r²SCAN gives the (001) surface of SmTiGe (space group I4/mmm) a work function of 2.66 eV.
r2SCAN+rVV10 gives Ho4Se3 (space group R-3m) a volume of 24.6 Å³/atom.
r2SCANh predicts that NaAg7Cd16Ga8S32 (space group Cm) has a magnetic moment of 0.00 μB/atom.
the study of a defect in HSE06 (with r2SCAN's lattice and size correction) predicts that Sr-site Tl (Tl_Sr) in Sr5W3O14 (space group Aea2) has a defect's donor level by HSE06, below the conduction-band bottom of 2.39 eV, a defect's acceptor level by HSE06, above the valence-band top of 1.51 eV and a defect's deepest level by HSE06, from the nearer band edge of 1.51 eV.
r2SCAN+U predicts that Ba2V2O7 (space group P-1) has a volume of 16.4 Å³/atom.
r²SCAN predicts that a neutral Zn-site vacancy (V_Zn) in ZnAl2S4 (space group I-4) has a change of the net moment by a vacancy of 2 μB.
HSE06 predicts that PbTi3O7 (space group P21/m) has a formation energy of -2.84 eV/atom.
the study of adsorption in HSE06 (starting from r2SCAN's structures) gives the Sr4CaO5(001) surface (space group I4/m) an adsorption energy of F by HSE06 of 0.80 eV.
r2SCAN+rVV10 predicts that Zr3AsTe3 (space group P21/m) has a density of 6.69 g/cm³, an energy above competing phases of 16 meV/atom, a cohesive energy of 5.22 eV/atom and a states at Fermi level of 0.46 per eV per atom.
DD-r2SCANH with spin-orbit coupling predicts that olivine-type Mg2GeS4 has a computed band gap of 4.13 eV.
RPA, on RPBE's structures gives the Sr2PtGe(100) surface (space group Cmcm) (sites: 2) an adsorption energy of CO in the RPA of -0.75 eV.
r²SCAN gives Sc3NiC4 (space group Immm) an elongation of the equilibrium shape of 1.08, a flatness of the equilibrium shape of 1.16, a share of the equilibrium shape on its main form of face of 78 %, a mean surface energy of the equilibrium shape of 1.651 J/m², a formation energy of a 5 nm particle of -0.389 eV per atom and a sphericity of the equilibrium shape of 0.90.